Co3Ge2Mo3Si (P-6, No. 174) by LAK (remark: doubtful: it includes the strain energy of another functional's geometry) -> enthalpy of formation 0.01 eV/atom
Pb6SeTe5 (C2/m, No. 12) by PET-OMAD-S (machine-learned potential) -> enthalpy of formation -0.39 eV/atom
Br4CuIn (P2/m, No. 10) by PET-OMAD-S+D3(BJ) (machine-learned potential) -> enthalpy of formation -0.80 eV/atom
ordered GeS0.25Se0.5Te0.25 (Pm, No. 6) by rev-vdW-DF2 -> enthalpy of formation -0.22 eV/atom
K2Sn2CS (P3m1) by SevenNet-l3i5 (machine-learned potential) -> enthalpy of formation 0.03 eV/atom
ellisite (AsS3Tl3) by LDA (remark: doubtful: it includes the strain energy of another functional's geometry) -> enthalpy of formation -0.29 eV/atom
ordered AgInI0.5Cl0.5Br (P4mm, No. 99) by LDA -> enthalpy of formation -0.56 eV/atom
CSi (P3m1, No. 156) by GGA-PBE -> enthalpy of formation -0.27 eV/atom [measured: CSi (phase not stated): formation enthalpy = -65.3 kJ/mol (298 K)]
BaOSZn (Cmcm, No. 63) by MACE-MPA-0 (machine-learned potential) -> enthalpy of formation -1.84 eV/atom
Ge2Si2TaTi (F222, No. 22) by LDA -> enthalpy of formation -0.49 eV/atom
Cs2NaGaCl6 (P4/mmm) by PET-OMat-S (machine-learned potential) -> enthalpy of formation -1.72 eV/atom
MgCdC12 (P6/mmm) by GGA-PBE (remark: doubtful: it relaxed to a cell whose proportions differ from the given one's by over 8%) -> enthalpy of formation 0.07 eV/atom
N2NbV (P-6, No. 174) by revPBE (remark: doubtful: it includes the strain energy of another functional's geometry) -> enthalpy of formation -1.15 eV/atom
ordered Hf0.5Zr0.5N (P-6m2, No. 187) by PET-OMat-S (machine-learned potential) -> enthalpy of formation -1.77 eV/atom
CdMnTe2 (P-3m1) by LDA -> enthalpy of formation -0.08 eV/atom
Nb2Mo2SSe7 (P3m1) by LDA -> enthalpy of formation -0.83 eV/atom